DFT results

1. HfTi2VN4 (#99), neutral vanadium-on-Hf antisite defect, 32 atoms per supercell: HISS total spin moment per cell 5.896 μ_B, largest local spin magnetic moment μ_spin 2.047 μ_B
2. MgSc4Zr (#123): PET-MAD-S 1.6 (machine-learned potential) C44 38.72 GPa, Poisson's ratio (Voigt–Reuss–Hill average) 0.297, isotropic aggregate V_P 4.824 km/s, transverse sound velocity v_t of the polycrystalline aggregate 2.591 km/s, Debye temperature derived from elastic moduli 296.8 K